Computed values

DFT (PBEsol) gives C5 Si4 Ti1 (space group No. 160) a unit-cell parameter a of 3.118 Å and a unit-cell parameter c of 38.79 Å.
DFT (PBEsol) predicts that a (001)-oriented surface of TiN (titanium mononitride) (8.4 Å thick layer) has a surface energy per unit area of 1.5 J m⁻².
r2SCAN meta-GGA gives TiAlO3 (space group R3c) (remark: doubtful: it includes the strain energy of another functional's geometry) a formation energy per atom of -3.1 eV/atom.
Experiment gives HfC (phase not stated) a mean surface energy of 1.825 J/m² (1773 K, multiphase equilibrium). DFT-LDA gives zincblende hafnium monocarbide (110) (space group No. 216) (3.6 Å thick layer) (remark: doubtful: it includes the strain energy of another functional's geometry) a surface energy per unit area of 2.2 J m⁻².